DFT results

Task: estimate the r2SCAN result for an O atom (neighbours Ga at 1.82 Å (which has 4 O), Zn at 1.95 Å (4 O), Ga at 1.98 Å (5 O)) in amorphous phase of In-Ga-Zn-O with 3:2:1 cation stoichiometry (defect-free, quenched sample 6) (remark: not checked against measurements; a learned potential made the glass).
Answer: initial-state ΔBE(O 1s) vs. the O mean in the defect-free film -0.03 eV

Task: estimate the r2SCAN result for an O atom (bonded to 4 In; 3.70 Å from the defect) at an O vacancy (charge +2; the missing O was bonded to 2 In and 1 Zn; nearest metals In at 2.4 Å, Zn at 2.5 Å, In at 2.6 Å, In at 3.3 Å and In at 3.6 Å) in amorphous In-Ga-Zn oxide (In:Ga:Zn = 10:1:1) (remark: not checked against measurements; a learned potential made the glass; the structure isn't a minimum in HSE06; includes a lasting rearrangement of the glass; without the cell's charged background, about 0.2 eV higher per unit of positive charge; with the core hole its sign may differ).
Answer: initial-state ΔBE(O 1s) vs. the O mean in the defect-free film 0.41 eV and initial-state oxygen 1s core-electron binding energy minus that of the same atom without the defect -0.23 eV

Q: What does r2SCAN give for an O atom (bonded to 2 In and 2 Zn; 2.75 Å from the defect) at interstitial H (charge -1; as H on metal; nearest metals Zn at 1.6 Å, In at 1.9 Å, In at 3.0 Å, In at 3.4 Å and In at 3.5 Å) in amorphous In-Ga-Zn oxide (In:Ga:Zn = 3:1:1) (remark: not checked against measurements; a learned potential made the glass; usually not the lowest form at this charge; without the cell's charged background, about 0.2 eV higher per unit of positive charge; with the core hole its sign may differ)?
A: The initial-state ΔBE(O 1s) vs. the O mean in the defect-free film is 0.37 eV and the initial-state oxygen 1s core-electron binding energy minus that of the same atom without the defect is 0.02 eV.

Q: What does r2SCAN give for an O atom (bonded to 1 In, 1 Ga and 2 Zn; 3.78 Å from the defect) at interstitial H (charge -1; as a hydroxyl; nearest metals Zn at 2.6 Å, Zn at 2.6 Å, Zn at 2.6 Å, Ga at 2.6 Å and Zn at 2.8 Å) in amorphous In-Ga-Zn oxide (In:Ga:Zn = 1:3:6) (remark: not checked against measurements; a learned potential made the glass; it may ionize in a larger cell; metals trap two of the electrons, and in HSE06 such forms are almost never as stable as charge +1; includes a lasting rearrangement of the glass; without the cell's charged background, about 0.2 eV higher per unit of positive charge; with the core hole its sign may differ)?
A: The initial-state ΔBE(O 1s) vs. the O mean in the defect-free film is 0.30 eV and the initial-state oxygen 1s core-electron binding energy minus that of the same atom without the defect is 0.26 eV.

Task: estimate the r2SCAN result for an O atom (bonded to 1 In and 3 Zn; 3.26 Å from the defect) at interstitial H (charge -1; as a hydroxyl; nearest metals Zn at 2.3 Å, Zn at 2.4 Å, Zn at 2.7 Å, In at 2.7 Å and In at 3.0 Å) in indium zinc oxide (amorphous, 2 In per 1 Zn) (remark: not checked against measurements; a learned potential made the glass; it may ionize in a larger cell; metals trap two of the electrons, and in HSE06 such forms are almost never as stable as charge +1; without the cell's charged background, about 0.2 eV higher per unit of positive charge; with the core hole its sign may differ).
Answer: initial-state ΔBE(O 1s) vs. the O mean in the defect-free film 0.21 eV and initial-state oxygen 1s core-electron binding energy minus that of the same atom without the defect 0.16 eV

Q: What does r2SCAN give for an O atom (bonded to 1 Ga and 3 Zn; 1.93 Å from the defect) at an O vacancy (charge +2; the missing O was bonded to 1 Ga and 2 Zn; nearest metals Zn at 1.9 Å, Ga at 2.4 Å, Zn at 2.4 Å, Ga at 2.7 Å and Zn at 2.8 Å) in gallium zinc oxide (amorphous, 1 Ga per 1 Zn) (remark: not checked against measurements; a learned potential made the glass; without the cell's charged background, about 0.2 eV higher per unit of positive charge; with the core hole its sign may differ)?
A: The initial-state ΔBE(O 1s) vs. the O mean in the defect-free film is 0.05 eV and the initial-state oxygen 1s core-electron binding energy minus that of the same atom without the defect is 0.64 eV.

Task: estimate the r2SCAN result for an O atom (bonded to 3 Ga; 1.90 Å from the defect) at an O vacancy (charge +2; the missing O was bonded to 3 Ga; nearest metals Ga at 1.5 Å, Ga at 2.0 Å, Ga at 2.8 Å, Ga at 3.0 Å and Ga at 3.4 Å) in gallium zinc oxide (amorphous, 5 Ga per 1 Zn) (remark: not checked against measurements; a learned potential made the glass; without the cell's charged background, about 0.2 eV higher per unit of positive charge; with the core hole its sign may differ).
Answer: initial-state ΔBE(O 1s) vs. the O mean in the defect-free film -0.35 eV and initial-state oxygen 1s core-electron binding energy minus that of the same atom without the defect -0.23 eV

Q: What does r2SCAN give for an O atom (bonded to 1 In, 1 Ga and 1 Zn; to 1 In, 1 Ga and 2 Zn without the defect; 3.98 Å from the defect) at interstitial H (charge +1; as a hydroxyl; nearest metals Ga at 2.5 Å, Zn at 2.6 Å, Zn at 2.8 Å, In at 2.9 Å and In at 2.9 Å) in amorphous In-Ga-Zn oxide (In:Ga:Zn = 2:3:1) (remark: not checked against measurements; a learned potential made the glass; without the cell's charged background, about 0.2 eV higher per unit of positive charge; with the core hole its sign may differ)?
A: The initial-state ΔBE(O 1s) vs. the O mean in the defect-free film is -0.36 eV and the initial-state oxygen 1s core-electron binding energy minus that of the same atom without the defect is -0.22 eV.